DFT results

According to r²SCAN, the O<sub>i</sub> defect in Ti<sub>2</sub>SiC [P6<sub>3</sub>/mmc, No. 194] has a volume that one added O atom takes up of 6.0 Å³ and a change of the cell's net moment with one O atom added of 0.00 μB.
According to r²SCAN, the O<sub>i</sub> defect in YGe<sub>64</sub> [P-43m, No. 215] has a volume that one added O atom takes up of 13.4 Å³ and a change of the cell's net moment with one O atom added of 0.00 μB.